DFT results

- NiTi3S6 (R-3): PET-OMat-S (machine-learned potential) formation energy -1.2 eV per atom
- GaAgOS (P21/c): MACE-MPA-0 (machine-learned potential) formation energy -1.0 eV per atom